1. Hf2Zr2NbS10 (P3m1), P substituting for S (site 4 of 10), 1 in 30: rMS-RPBEl DOS within ~0.4 eV of E_F 0.272 states/eV per atom
2. PtTe (P4_2/mmc, no. 131), (101) face, 6.8 Å thin film: r²SCAN vacuum work function 5.1 eV
3. Zr2Ge (I4/mmm, no. 139), (100) face, 7.8 Å thin film: optPBE-vdW (remark: doubtful: it includes the strain energy of another functional's geometry) surface energy σ 1.9 J m-2
4. V2Bi4O11 (P-1, no. 2), neutral vanadium-on-Bi antisite defect (site 2 of 2), 34-atom supercell: BEEF-vdW cell spin magnetic moment 1.998 Bohr magnetons, largest on-site spin moment 1.748 Bohr magnetons
5. AgFrS (Cmcm, no. 63), (010) face, 13.7 Å thin film: r²SCAN nearest-neighbor distance averaged over all atoms 2.779 Å, film thickness measured between the outermost atomic centers 14.06 Å, shortest interatomic contact 2.347 Å
6. C3NH5Br (P-1), sheet, 2 layers: HSE06+D3 electron affinity (EA) 2.6 eV
7. zirconium (Fm-3m, no. 225), substitutional Ti dopant (Ti(Zr)), 1 of 27 replaced: AM05 DOS within ~0.4 eV of E_F 1.506 states/eV per atom
8. V2FePt3, (010) film, about 11 Å thick ({110} on the underlying tetragonal axes): rMS-RPBEl (remark: not the ground state; doubtful) DOS within ~0.2 eV of E_F 0.840 states/eV per atom, spin polarization around the Fermi energy -19.44 %, largest on-site spin moment 2.780 Bohr magnetons
9. NaLi2AgIn2Ga2S8 (C2): optB88-vdW energy of mixing ΔE_mix (reference states: NaLiInGaS4 and LiAgInGaS4, both in space group I-4) 1.833 meV/atom
10. AlNbZrC (P-6m2, no. 187), (11-20) face, 4.8 Å thin film: LDA theoretical band gap E_g 0.0 eV
11. RhIr3Y2 (R-3m, no. 166), neutral Ir vacancy defect (Vac(Ir)), 24-atom simulation cell, with respect to the elemental phases: HSE06 (remark: doubtful: it includes the strain energy of another functional's geometry) energy of formation 2.6 eV
12. K6AsBi (P-6m2, no. 187): r2SCAN+D3(BJ)+SOC (remark: doubtful: it includes the strain energy of another functional's geometry) enthalpy of formation -0.5 eV per atom
13. GaAl3N2PSb (Amm2, no. 38): r²SCAN volume 16 Å^3/atom
14. Ni6SiS2 (I4mm, no. 107), (100) face, 5.2 Å thin film: SG4 DOS within ~0.2 eV of E_F 0.887 states/eV per atom
15. In5CuS4Se4 (P-42m, no. 111), neutral Se-on-In antisite defect (Se(In)) (next to 4 Se), 28-atom supercell: r²SCAN (remark: doubtful) cell spin magnetic moment 0.333 Bohr magnetons, largest on-site spin moment 0.059 Bohr magnetons
16. Sn3AlCu4La2 (P-4m2, no. 115), neutral Cu vacancy defect (Vac(Cu)) (site 2 of 3), 30-atom simulation cell, with respect to the elemental phases: r2SCAN+SOC energy of formation 0.7 eV
17. LiAlSiGeO6 (P2): PBEsol electron band mass 0.52 m_0
18. Ti3Sn (Cmcm), (110) surface, 10.0 Å film: r²SCAN DOS within ~0.2 eV of E_F 1.115 states/eV per atom
19. SnZnPSb (Cc, no. 9), (010) face, 12.7 Å thin film: HSE06 surface energy σ 0.6 J m-2
20. ordered WS1.5Te0.5 (C2/m, no. 12), sheet, 2 ML: BEEF-vdW electron affinity (EA) 3.6 eV
21. InAg3 (I4/mmm, no. 139), (100) face, 8.3 Å thin film: PET-MAD-S 1.6 (machine-learned potential) surface energy σ 0.9 J m-2
22. AlPt2Y (R-3m, no. 166), (11-20) face, 4.3 Å thin film: HSEsol theoretical band gap E_g 0.0 eV
23. cubic potassium tantalum oxide, Mo substituting for Ta (Mo(Ta)), 1 of 8 replaced: r²SCAN a-axis length 3.982 Å, mean dopant–neighbour distance over the 6 closest atoms 1.965 Å, change in average atomic volume -0.605 %
24. Zr3Ni4Si4 (Immm): PBEsol enthalpy of formation -1.0 eV per atom
25. Sn3PdLa3Ge2 (P31m, no. 157), neutral Sn vacancy defect (Vac(Sn)), 27-atom supercell: optB88-vdW DOS within ~0.4 eV of E_F 0.533 states/eV per atom
26. Pt2AuCu (R-3m): r²SCAN enthalpy of formation -0.1 eV per atom
27. Y3Ca (P-6m2, no. 187): HSE06 DOS within ~0.2 eV of E_F 1.111 states/eV per atom, average Fermi velocity 1.686 10⁵ m/s
28. YZrTiNi9 (R3m): PBEsol bulk elastic modulus 186 GPa
29. Ga2Au2Sb (P6_3/mmc, no. 194), neutral Sb-on-Au antisite defect (Sb(Au)), 30-atom simulation cell, with respect to the elemental phases: r²SCAN energy of formation 0.9 eV
30. Y4PdCu2Zn (R-3m), (11-20) surface, 4.9 Å film: PBEsol vacuum work function 3.2 eV
31. Co6Ga5Al (Cmmm), neutral Ga vacancy (site 2 of 3), 36-atom cell: HSE06 DOS within ~0.4 eV of E_F 0.168 states/eV per atom
32. CuPt2 (Pnma, no. 62), (001) face, 8.1 Å thin film: HISS+SOC DOS within ~0.2 eV of E_F 0.530 states/eV per atom